gas-phase electron–CaH2 collision process yielding the CaH⁺ fragment ion, a neutral H atom and 2 free electrons
functional: PBE0-D3(BJ)//ωB97X-D3(BJ)
remark: not checked against measurements
thermochemical threshold energy at 0 K: 8.04 eV